Simulation summary

Crystal  Space group  Theory  Electron effective mass [m_e]
BaCaTiZrO6  F-43m, No. 216  TPSS  0.61